Crystal, Case, Method, Remark, Areal density of contacts between oxygen in the film and nickel in the electrode [per nm²], Minimum distance between O in the film and Ni in the electrode [Å], Average O(film)–Ni(electrode) bond length [Å], Areal density of contacts between lead in the film and nickel in the electrode [per nm²], Minimum distance between Pb in the film and Ni in the electrode [Å], Average Pb(film)–Ni(electrode) bond length [Å]
a shorted capacitor of tetragonal (P4mm) PbZr0.5Ti0.5O3 (001) between Ni(001) electrodes, "16 cation planes thick, ending in (Zr,Ti)O2 below and PbO above, ordered alloy, fcc Ni strained to fit the film, single domain, polarized away from the top interface, at the interface that the polarization points away from", r2SCAN+rVV10, not checked against measurements; an interface reacted, 15.7, 1.91, 2.00, 12.6, 2.75, 2.77